DFT results

We ran DFT-r2SCAN on an O atom (bonded to 4 In; 3.74 Å from the defect) at an O vacancy (charge 0; the missing O was bonded to 3 In; nearest metals In at 1.6 Å, In at 2.2 Å, In at 2.6 Å, In at 2.8 Å and Ga at 3.0 Å) in amorphous ternary oxide containing indium and gallium in a mole ratio of 3 to 1 (remark: such values missed their lab check; a learned potential made the glass) and found that its nuclear quadrupole coupling constant C_Q of ¹⁷O is 2.49 MHz and its quadrupolar asymmetry parameter ηQ is 0.08.
We ran DFT-r2SCAN on an O atom (bonded to 3 In; 3.41 Å from the defect) at an O vacancy (charge +2; the missing O was bonded to 2 Ga; nearest metals Ga at 2.2 Å, Ga at 2.7 Å, Ga at 2.9 Å, In at 3.4 Å and In at 3.5 Å) in amorphous ternary oxide containing indium and gallium in a mole ratio of 1 to 2 (remark: such values missed their lab check; a learned potential made the glass) and found that its nuclear quadrupole coupling constant C_Q of ¹⁷O is 4.72 MHz and its quadrupolar asymmetry parameter ηQ is 0.22.
We ran DFT-r2SCAN on an O atom (bonded to 1 In and 2 Ga; 3.49 Å from the defect) at interstitial H (charge +1; as a hydroxyl; nearest metals Zn at 2.4 Å, In at 2.7 Å, In at 2.8 Å, Zn at 2.9 Å and Ga at 3.2 Å) in amorphous oxide with a metal composition of In:Ga:Zn = 1:4:1 (remark: such values missed their lab check; a learned potential made the glass) and found that its nuclear quadrupole coupling constant C_Q of ¹⁷O is 4.89 MHz and its quadrupolar asymmetry parameter ηQ is 0.67.
When an O atom (bonded to 4 In; 3.60 Å from the defect) at an O vacancy (charge +2; the missing O was bonded to 2 In and 1 Zn; nearest metals Zn at 2.3 Å, In at 2.5 Å, In at 2.9 Å, Zn at 3.2 Å and In at 3.2 Å) in amorphous ternary oxide containing indium and zinc in a mole ratio of 5 to 1 is calculated with DFT-r2SCAN (remark: such values missed their lab check; a learned potential made the glass), the nuclear quadrupole coupling constant C_Q of ¹⁷O is 3.45 MHz and the quadrupolar asymmetry parameter ηQ is 0.35.